{"compound": "Sn4Ge3", "space_group": "P1", "system": "neutral Ge vacancy (site 1 of 6), 28-atom cell, Sn-rich", "method": "r2SCAN meta-GGA", "remark": "doubtful: a label or description may not fit the structure that was computed", "defect formation energy [eV]": 1.55}
{"compound": "FeMnNi3Pd3", "space_group": "P4mm, tetragonal", "system": "neutral Pd(Fe), 32-atom cell, from the pure elements", "method": "r2SCAN meta-GGA", "defect formation energy [eV]": 0.84}
{"compound": "AlGa2InP4", "space_group": "I-4, tetragonal", "system": "neutral Vac(Al), 40-atom cell, from the pure elements", "method": "HSE06 hybrid DFT", "remark": "doubtful: it includes the strain energy of another functional's geometry", "defect formation energy [eV]": 5.66}
{"compound": "Si3Sn", "space_group": "P-4m2, tetragonal", "system": "neutral Vac(Si) (site 3 of 5), 24-atom cell, Sn-rich", "method": "PET-OMat-S (machine-learned potential)", "defect formation energy [eV]": 2.17}